DFT results

compound	space group	system	theory	calculated band gap [eV]
Fe2In3	P-3m1, no. 164	+1% (0001) biaxial strain	r²SCAN	0.0
HfKO6TiY	F-43m, no. 216	-	PBE0	4.5
V3B4	Immm	+1.5% uniaxial strain along [001]	r²SCAN+rVV10	0.0
Se8Sn3W	P3m1, no. 156	-	r²SCAN+rVV10	0.0